DFT results

formula & symmetry & system & theory & remark & result \\
\hline
Co4 Cu1 Pd1 & P4/mmm & - & vdW-DF & - & near-Fermi-level density of states (DOS, window half-width ≈ 0.2 eV) 1.470 states/eV per atom; spin polarisation in the vicinity of the Fermi level -79.46 %; largest on-site spin moment 1.847 Bohr magnetons \\
B2 Co1 Mn1 & P2_1/m & - & SCAN & - & near-Fermi-level density of states (DOS, window half-width ≈ 0.2 eV) 0.505 states/eV per atom; spin polarisation in the vicinity of the Fermi level -55.84 %; largest on-site spin moment 2.178 Bohr magnetons \\
ZrVSiGe & Pmm2 & - & rSCAN & - & near-Fermi-level density of states (DOS, window half-width ≈ 0.2 eV) 0.776 states/eV per atom \\
AuInSn3 & Cc & -0.5% uniaxial strain along [001] & r2SCAN & - & near-Fermi-level density of states (DOS, window half-width ≈ 0.2 eV) 0.366 states/eV per atom; strain-induced change in total energy 0.112 meV/atom; tension-positive uniaxial stress -0.244 GPa \\
FeCoB2 & I-4m2 & - & PBEsol & - & near-Fermi-level density of states (DOS, window half-width ≈ 0.2 eV) 0.556 states/eV per atom; spin polarisation in the vicinity of the Fermi level -43.87 %; largest on-site spin moment 1.431 Bohr magnetons \\
Hg1 P4 Pb3 V1 & P-43m & under 2 GPa & PBEsol & doubtful & near-Fermi-level density of states (DOS, window half-width ≈ 0.2 eV) 0.472 states/eV per atom \\
H2 Nb1 Sc1 & Pmmm & biaxially strained by +2.4% in the (100) plane & PBE & - & near-Fermi-level density of states (DOS, window half-width ≈ 0.2 eV) 0.461 states/eV per atom; strain-induced change in total energy 9.894 meV/atom; mean in-plane stress σ∥ (positive = tensile) 5.740 GPa \\
I1 N2 Sc1 V2 & P-6m2 & - & PBEsol & - & near-Fermi-level density of states (DOS, window half-width ≈ 0.2 eV) 0.701 states/eV per atom \\